Computed values

formula  space group  system  method  remark  result
Ti4Fe2IrRh  P4/nmm  2 + 2 superlattice  DFT (PBEsol)  -  cell volume per atom 13.6 Å³/atom
NiPt2Pd2Fe3  P4/nmm  2/2 superlattice  r2SCAN meta-GGA  -  cell volume per atom 13.6 Å³/atom
CsRhS2  R-3m  -  PET-OMat-S (machine-learned potential)  -  E_f -0.69 eV per atom
RuFeBa2O6  Fm-3m  -  r2SCAN meta-GGA  -  net magnetic moment μ 0.80 μB/atom
SnPbTe2  P4/nmm  4 + 4 superlattice  r2SCAN meta-GGA  -  cell volume per atom 33.6 Å³/atom
Ba2CPNBr2  Cm  -  GW (G0W0@HSE06)  -  median photon energy of the optical transitions 9.247 eV
GaAlPdLa  Amm2  1/1 superlattice  DFT (PBEsol)  -  N(E) within ~0.4 eV of EF 0.724 states/eV per atom
Mn10FeCo  Cmmm  2 + 2 superlattice  DFT (PBEsol)  doubtful  E_f -0.03 eV per atom
CdHgSe2  P4/mmm  3 + 3 superlattice  CHGNet 0.3.0 (machine-learned potential)  -  cell volume per atom 25.0 Å³/atom
CdCu2GeSe2S2  P-42m  2/2 superlattice  DFT (PBEsol)  -  E_f -0.38 eV per atom
ZnMnSr2O2SeS  P3m1  1/1 superlattice  r2SCAN meta-GGA  -  net magnetic moment μ 0.62 μB/atom
SnMgPAs  Cc  -  PET-MAD-S 1.6+D3(BJ) (machine-learned potential)  -  arithmetic mean of the Voigt and Reuss shear moduli 23.59 GPa; E_VRH 62.12 GPa; Voigt-Reuss-Hill Poisson ratio ν_VRH 0.317; speed of sound (longitudinal, polycrystalline) 4.707 km s⁻¹; transverse elastic wave velocity in the polycrystal 2.438 km s⁻¹; Debye temperature derived from elastic moduli 274.1 K